Crystal; Space group; System; Theory; Result
Ge4Se3S; P-1; Cl on S's site, an ordered alloy; r²SCAN+rVV10; "shortest Cl–Ge separation, defect charge +1 2.52 Å; Cl dopant offset from the lattice site at q = +1 0.15 Å"
alpha-GeSe; Pnma; Cl_Se; DD-RSH-CAM; "shortest Cl–Ge separation, defect charge +1 2.48 Å; Cl dopant offset from the lattice site at q = +1 0.24 Å; shortest Cl–Ge separation, defect charge -1 2.37 Å; Cl dopant offset from the lattice site at q = -1 0.20 Å"